Computed values

| formula | symmetry | case | theory | remark | result |
|---|---|---|---|---|---|
| ordered Ba0.25Ca0.75Te | #221 | - | r2SCAN | - | ρ_calc 4.436 g/cm3; mean nearest-neighbor separation 3.300 Å; cell length a 6.600 Å; average of the 6 shortest interatomic distances from the Ca site 3.300 Å |
| layered hexagonal MoMgN2 | - | shear strain of +2.25% between the [0001] and [11-20] directions | PBEsol | - | calculated bandgap 0.7 eV |
| Al3Ir2Ca | #123 | - | r2SCAN+rVV10 | doubtful: it includes the strain energy of another functional's geometry | formation enthalpy -0.7 eV/atom |
| Ga3CuAs2Se2 | #115 | - | PBEsol | - | mean atomic volume 22 Å³ per atom |